Compound	Symmetry	Case	Functional	Remark	Result
otherwise H-terminated Si(110)	-	band of the wag of BH2 bonded to Si (one mode per cell) at the reacting site after the step BH3(g) → BH2* + H* (at two bonded surface atoms (bare Si and bare Si)), 1.3 nm² surface cell	GGA-PBEsol	the product may have lower forms	harmonic frequency 777 1/cm
SiO2(101) (α-cristobalite, 4.9 single silanols/nm²)	-	band of the umbrella of CH3 bonded to Si (2 modes per cell) at the reacting site after the step O-H* + SiMe3Cl → O-SiMe2Cl* + CH4, 1.6 nm² surface cell	r2SCAN+rVV10	such values missed their lab check in r2SCAN+rVV10; the product may have lower forms	harmonic vibrational frequency (intensity-weighted average) 1279 1/cm; harmonic frequency ω of the deuterated analog (D for H) 1019 1/cm
2H-MoS2	P63/mmc	N on S's site, 2H polytype, at the measured lattice, charge 0, C3v symmetry, local vibrational mode: the highest of 3	r²SCAN	-	harmonic vibrational frequency 598 1/cm; harmonic frequency ω with nitrogen-15 substituted for the defect's nitrogen-14 atom 580 1/cm
β-Ga2O3	C2/m	C on O's site next to Sn on Ga's site, charge -1, at a 4-fold site of O and a 6-fold site of Ga, C1 symmetry, local vibrational mode: the only one, mainly a stretch of Ga-C	HSE06 at r2SCAN's lattice	its lab check passed, but had no case like this	harmonic vibrational frequency 915 1/cm
(0001) surface of β-Si3N4 bearing 6.0 NH2 and 6.0 NH per square nanometer	-	band of the rock of NH2 bonded to Si (one mode per cell) at the reacting site before the step N-HfCl3* + NH3 → N-HfCl2(NH2)* + HCl (earlier: HfCl4 binds at N-H and loses Cl as HCl), 1.5 nm² surface cell	GGA-PBEsol	such values missed their lab check in r2SCAN+rVV10; less sure, as it couples to atoms that were held	harmonic frequency 794 1/cm
gaseous TiH2Cl	-	name: chlorodihydridotitanium	ωB97X-D3(BJ)	-	harm. freq. (mode 1/6, ascending) 80 1/cm; harm. freq. (mode 2/6, ascending) 333 1/cm; harm. freq. (mode 3/6, ascending) 433 1/cm; harm. freq. (mode 4/6, ascending) 660 1/cm; harm. freq. (mode 5/6, ascending) 1728 1/cm; harm. freq. (mode 6/6, ascending) 1767 1/cm
pristine Ru(0001)	-	band of the symmetric N-H stretch of NH2 bonded to two Ru (one mode per cell) at the reacting site after the step NH3 → NH2* + H* (NH3 dissociates at a bond to H), 1.0 nm² surface cell	GGA-PBEsol	such values missed their lab check in r2SCAN+rVV10; the product may have lower forms	harmonic frequency 3317 1/cm
alpha-tin monoxide	No. 129	Y substitutional on Sn neighboring H in an interstitial position, charge 0, C4v symmetry, local vibrational mode: the highest of 2, mainly a stretch of Y-H	PBEsol at r2SCAN's lattice	-	harmonic vibrational frequency 1295 1/cm
wurtzite aluminum nitride	No. 186	Al vacancy neighboring H in an interstitial position, charge -2, Cs symmetry, local vibrational mode: the 3rd highest of 3, a bend or wag of H across its bond to N	PBEsol at r2SCAN's lattice	-	harmonic vibrational frequency 951 1/cm
hydroxyl-terminated wurtzite-type ZnO(10-10) with 3.0 terminal and 3.0 bridged OH per nm² plus 3.0 coadsorbed H2O per nm²	-	band of the O-H stretch of hydrogen-bonded OH bonded to three Zn (4 modes per cell), 1.3 nm² surface cell	rev-vdW-DF2	such values missed their lab check in r2SCAN+rVV10	harmonic vibrational frequency (intensity-weighted average) 3001 1/cm
Ge(100)-(2×1), with one H on each dimer atom	-	band of the Ge-H stretch of GeH bonded to three Ge (4 modes per cell) at the reacting site after the step Ge-H* + Hf(NEtMe)4 → Ge-Hf(NEtMe)3* + HNEtMe, 1.3 nm² cell	r2SCAN+rVV10	the product may have lower forms	harmonic vibrational frequency (intensity-weighted average) 2040 1/cm; fundamental frequency in the Morse oscillator model 1958 1/cm; harmonic frequency ω of the deuterated analog (D for H) 1452 1/cm
α-Al2O3	R-3c	interstitial H next to interstitial H, charge +2, C1 symmetry, local vibrational mode: the highest of 6, mainly a stretch of O-H	RPBE at r2SCAN's lattice	rough, as the stretch pulls hard on its neighbours	harmonic vibrational frequency 3146 1/cm
gaseous As4	-	name: tetraarsenic	ωB97X-D3(BJ)	-	harm. freq. (mode 1/6, ascending) 232 1/cm; harm. freq. (mode 2/6, ascending) 232 1/cm; harm. freq. (mode 3/6, ascending) 299 1/cm; harm. freq. (mode 4/6, ascending) 299 1/cm; harm. freq. (mode 5/6, ascending) 299 1/cm; harm. freq. (mode 6/6, ascending) 402 1/cm
4H-SiC(11-20) slab with H atoms on the remaining surface sites	-	band of the Si-H stretch of SiH bonded to three C (the higher in wavenumber of 2 such; 2 modes per cell) at the reacting site before the step SiH4(g) → SiH3* + H* (at two bonded surface atoms (bare Si and bare C)), 1.1 nm² surface cell	GGA-PBEsol	-	harmonic vibrational frequency (intensity-weighted average) 2127 1/cm
hydroxylated (111) facet of bixbyite-structured In2O3 with 3.4 bridged OH groups/nm²	-	gain peak (mostly the umbrella of CH3 bonded to Si; the higher in wavenumber of 2 such) in the infrared difference spectrum (after less before, reacting groups only, field normal to the surface, 20 cm-1 line width) of the step O-H* + SiMe3(NMe2) → O-SiMe3* + HNMe2, 1.8 nm² surface cell	r2SCAN+rVV10	such values missed their lab check in r2SCAN+rVV10; noisy force constants; the product may have lower forms	harmonic frequency 1269 1/cm
hydroxylated m-HfO2(001) surface at a bridging OH coverage of 7.6 nm⁻²	-	band of the O-H stretch of OH bonded to two Hf (one mode per cell) at the reacting site before the step O-H* + SiMe3(NMe2) → O-SiMe3* + HNMe2, 1.1 nm² surface cell	r2SCAN+rVV10	such values missed their lab check in r2SCAN+rVV10	harmonic frequency 3819 1/cm; fundamental frequency in the Morse oscillator model 3633 1/cm; harmonic frequency ω of the deuterated analog (D for H) 2779 1/cm
monoclinic zirconium dioxide	No. 14	Ta substitutional on Zr neighboring H in an interstitial position, charge 0, C1 symmetry, local vibrational mode: the highest of 3, mainly a stretch of Ta-H	HSE06 at r2SCAN's lattice	-	harmonic vibrational frequency 1909 1/cm
gaseous ZnF(OH)⁺	-	doublet, cation of: fluoro(hydroxo)zinc	ωB97X-D3(BJ)	-	harm. freq. (mode 1/6, ascending) 110 1/cm; harm. freq. (mode 2/6, ascending) 118 1/cm; harm. freq. (mode 3/6, ascending) 404 1/cm; harm. freq. (mode 4/6, ascending) 613 1/cm; harm. freq. (mode 5/6, ascending) 754 1/cm; harm. freq. (mode 6/6, ascending) 3586 1/cm
gaseous ZrH2⁻	-	doublet, anion of: zirconium dihydride	ωB97X-D3(BJ)	-	harm. freq. (mode 1/3, ascending) 404 1/cm; harm. freq. (mode 2/3, ascending) 1355 1/cm; harm. freq. (mode 3/3, ascending) 1433 1/cm
HfZrO4	Pc	Y on Zr's site next to interstitial H, polar orthorhombic phase, Hf and Zr in alternate (001) planes, charge -2, C1 symmetry, local vibrational mode: the 2nd highest of 3	HSE06 at r2SCAN's lattice	-	vibrational wavenumber in the harmonic approximation using a cell with 96 sites and a single k point 1264 1/cm
gaseous FeH2	-	name: iron dihydride	ωB97X-D3(BJ)	-	harm. freq. (mode 1/4, ascending) 182 1/cm; harm. freq. (mode 2/4, ascending) 182 1/cm; harm. freq. (mode 3/4, ascending) 1662 1/cm; harm. freq. (mode 4/4, ascending) 1767 1/cm
pristine Cu(111)	-	band of the in-plane vibration of H bonded to three Cu (the lower in wavenumber of 2 such; one mode per cell) at the reacting site after the step aniline → NHPh* + H* (aniline dissociates at a bond to H), 0.9 nm² surface cell	r2SCAN+rVV10	such values missed their lab check in r2SCAN+rVV10; the product may have lower forms	harmonic frequency 798 1/cm; harmonic frequency ω of the deuterated analog (D for H) 566 1/cm